## La12Fe6Sb [Im-3]
r2SCAN meta-GGA results
electric field gradient V_zz at Sb: 1.79 ×10²¹ V/m²
Sb quadrupolar asymmetry parameter η_Q: 0.73
absolute value of the nuclear quadrupole coupling constant of antimony: 23.6 MHz
highest ν_NQR(Sb): 6.52 MHz

## SrGa2(SeO3)4 [P-1, #2]
r2SCAN meta-GGA results
C45: 6.3 GPa
C46: 0.1 GPa
C56: 4.3 GPa

## Cs5AmO6 [C2/m, #12]
r2SCAN meta-GGA results
nearest-neighbour Am–O distance: 2.02 Å
nearest-neighbour Cs–O distance: 2.89 Å

## Ca2PtCu3Ge4 [P-4m2, #115]
r2SCAN meta-GGA results
lightness (L*): 83
CIELAB a*: -2
b*: 26
chroma C*: 26

## Ce2AmO6 [P-3m1, #164]
r2SCAN meta-GGA results
volume-normalized absorption cross section of a small nanosphere in water (400–700 nm): 6.7 μm²/μm³
volume-normalized absorption cross section of a small nanosphere in water (700–1350 nm): 3.8 μm²/μm³

## Ni6Pt5Ge [Immm, #71]
r2SCAN meta-GGA results
density of states at the Fermi level with spin-orbit coupling: 1.10 per eV per atom

## TlAgMn2Br8 [P-3]
HSE06 hybrid DFT results
theoretical VBM–CBM gap: 0.20 eV

## LaY2Co [Cmcm, #63]
r2SCAN meta-GGA results
mean atomic volume: 27.8 Å3/atom

## La8Co2In [C2/m, #12]
r2SCAN meta-GGA results
C46: -4.4 GPa

## Ce6Mg23Sn [Fm-3m, #225]
r2SCAN meta-GGA results
ħω_p (intraband, unscreened): 1.85 eV
lowest-energy plasmon: 11.12 eV
Q_LSP (−ε′/ε″) at 633 nm: 0.33
solar-weighted absorptance of an optically thick sample: 35 %
T_vis of a 10 nm film: 24 %
average imaginary part of the interband relative permittivity (800–2500 nm): 51

## Ca2AgGaF8 [Cmmm, #65]
r2SCAN meta-GGA results
energy spacing of the two uppermost valence bands: 0.85 eV

## C16H8N6 [P2_1/c, #14]
r2SCAN+rVV10 results
effective electron mass along a*: 2.0 m0
effective mass of electrons along the crystallographic b axis: 37 m0
electron effective mass along [001]: 49 m0

## ScCuP2 [P4/nmm, #129]
r2SCAN meta-GGA results
mean atoms-in-molecules (AIM) charge on Sc: 1.65 e
mean atoms-in-molecules (AIM) charge on Cu: 0.19 e
mean atoms-in-molecules (AIM) charge on P: -0.92 e

## AgPb2MnCl8 [P2/m]
r2SCAN+U+rVV10 results
mean atoms-in-molecules (AIM) charge on Ag: 0.78 e
mean atoms-in-molecules (AIM) charge on Pb: 1.36 e
mean atoms-in-molecules (AIM) charge on Mn: 1.51 e
mean atoms-in-molecules (AIM) charge on Cl: -0.63 e

## CoU2O6 [P321]
r2SCAN+U results
nearest-neighbour Co–O distance: 2.10 Å
nearest-neighbour U–O distance: 2.13 Å

## Sr2RhPt3Si4 [P-4m2, #115]
r2SCAN meta-GGA results
bulk modulus B_0: 124 GPa